Simulation summary

MACE-MPA-0 (machine-learned potential) predicts that Se substituting for Si in chalcopyrite ZnSiP2 [I-42d] (1 in 8) has a ΔE_sub of 2.28 eV.

rev-vdW-DF2 predicts that a Se substitutional on Te in tetragonal SnTiTe4 [I-4] (1 in 32) has a theoretical ε(lowest unoccupied) − ε(highest occupied) of 0.023 eV.

r2SCAN+rVV10 gives the (10-10) face of trigonal Mg2K2Si2O7 [P-31m] (13.2 Å film) a CBM depth below vacuum of 0.54 eV.

HSE06 predicts that the (100) face of tetragonal Ga3Ti2 [P4/m] (21.7 Å film) has a theoretical energy band gap of 0.00 eV.